We ran HSE06 hybrid DFT on CaAlO(BO3) in P63 and found that its calculated smallest direct gap is 6.05 eV.

When orthorhombic NbI4 in Cmc21 is calculated with HSE06 hybrid DFT, the calculated energy band gap is 1.01 eV.